Calculated properties

[ωB97X-D3(BJ)] gaseous Ru(tBu-dad)⁺, doublet, cation of: (1,4-di-tert-butyl-1,4-diazabutadiene)ruthenium: ZPE = 7.912 eV
[optB88-vdW//r²SCAN+rVV10] bare molybdenum(110), reaction Mo(cht)(CO)3 → Mo(cht)(CO)2* + CO* (Mo(cht)(CO)3 = tricarbonyl(cycloheptatriene)molybdenum) at a full inhibitor layer of 3-hexyne (bound by hexyne → C6H9* + ½ H2; 3.3 per nm²), surface cell area 1.54 nm² (remark: not checked against measurements; a spectator ligand has slipped on or left its metal; an unconfirmed saddle): TS energy relative to separated reactants = 1.59 eV, ΔE‡ (from the adsorbed state) = 2.40 eV, change in transition-state energy on inhibition, inhibited minus uninhibited, most favourable site on each surface = 6.24 eV
[LAK] L12 Pt3Zn (Pm-3m), r2SCAN structure: average Fermi velocity = 5.98 ×10⁵ m/s
[DD-PBE0 + transition-state theory with r²SCAN prefactors] oxygen vacancy in amorphous gallium–zinc oxide (Ga:Zn atomic ratio 5:1), N = 174 atoms, sample 3 (remark: a learned potential made the glass; not checked against measurements; corrected for the glass's own relaxation): log D (base 10, D in cm²/s) for the +2 charge state at 100 °C = -22.5, log D (base 10, D in cm²/s) for the +2 charge state at 200 °C = -17.9, log D (base 10, D in cm²/s) for the +2 charge state at 300 °C = -14.9, log D (base 10, D in cm²/s) for the +2 charge state at 400 °C = -12.9